DFT results

Task: estimate the DFT-PBEsol result for Fr5HCl4 [I4/m].
Answer: bulk modulus K 13 GPa

Task: estimate the DFT (r2SCAN) result for Ti5Ge [Cmmm, orthorhombic] (fixed Ti5Sn cell).
Answer: DOS near E_F (about ±0.2 eV) 1.112 states/eV per atom

Q: What does DFT (LDA) give for Ba2ScLiO4 [P4/mmm, tetragonal]?
A: The bulk modulus K is 87 GPa.

Q: What does DFT (r2SCAN) give for Zr3Hf2TiGe2Si [Amm2, orthorhombic]?
A: The volumetric mass density is 8.233 g cm⁻³, the avg. NN distance r_NN is 2.719 Å, the lattice parameter a is 3.783 Å, the unit cell dimension b is 12.59 Å, the c is 7.216 Å and the mean bond length at the Ti site for 12-fold coordination is 2.974 Å.

Q: What does RPA@r2SCAN give for CaSe3 [Aea2]?
A: The ΔE_f is -1.04 eV per atom.

Q: What does PET-OMAD-S+D3(BJ) (machine-learned potential) give for wurtzite BAs (under an applied pressure of 8 GPa)?
A: The orientation-averaged phonon thermal conductivity at 300 K is 584.5 W/(m·K), the κ_L (⊥ c, 300 K) is 596.5 W/(m·K), the lattice thermal conductivity in the c direction at 300 K is 560.4 W/(m·K) and the isotopically pure lattice thermal conductivity κ_pure at 300 K, averaged over x, y and z is 622.2 W/(m·K).
When BAs (zincblende, F-43m) is measured, the thermal conductivity is 1000 W/(m K) (single crystal, grown by CVT with NH4I). When BAs (zincblende, F-43m) at ambient pressure is measured, the thermal conductivity is 1200 W/(m K) (single crystal, two-step CVT growth) and the thermal conductivity is 1180 W/(m K) (single crystal, 298 K, isotopically pure 11B, highest of many spots, time-domain thermoreflectance).

Task: estimate the HSEsol result for Pb4SiGe3 [R3m, rhombohedral].
Answer: calculated VBM–CBM gap 0.00 eV

Task: estimate the hybrid DFT (HSE06) result for SrAuZnSi2 [F222].
Answer: DOS near E_F (about ±0.4 eV) 0.195 states/eV per atom

Q: What does DFT-PBEsol give for SrPd2Al3 [P6/mmm, hexagonal]?
A: The volume per atom is 18.5 Å3/atom.

Q: What does PBEsol+D3(BJ) give for CaZn3SSe3 [P3m1, trigonal]?
A: The calculated min. direct gap is 1.374 eV.

Task: estimate the HISS+SOC result for W2Nb [Cmcm, orthorhombic] (+2.4% isotropic strain within the (100) plane).
Answer: DOS near E_F (about ±0.2 eV) 0.361 states/eV per atom, ΔE vs. the undeformed cell 27.31 meV atom⁻¹ and mean in-plane stress σ_∥ (positive = tensile) 11.17 GPa

Q: What does DFT-PBEsol give for Ta3W6NbNi2 [Immm, orthorhombic]?
A: The bulk modulus K is 260 GPa.